formula, system, functional, surface energy [J m⁻²], experiment
low quartz (SiO₂), "(0001)-oriented surface, 5.4 Å film", DFT (PBEsol), 2.39, "SiO2 (quartz, P3121): mean surface energy 0.78 J/m² (powder)"